Computed values

With PBEsol, we obtain for YNiSi (space group P4/nmm) a heat of formation of -0.85 eV atom⁻¹. Calculations on ordered Cd$_{0.25}$Mg$_{0.75}$O (space group P-4m2) with r²SCAN+rVV10 yield a heat of formation of -2.43 eV atom⁻¹. With PET-OMat-S+D3(BJ) (machine-learned potential), we obtain for KZnP (space group P6$_{3}$/mmc) a heat of formation of -0.45 eV atom⁻¹. Calculations on ScMnCo$_{4}$ (space group F-43m) with LDA (remark: doubtful: it includes the strain energy of another functional's geometry) yield a heat of formation of -0.06 eV atom⁻¹.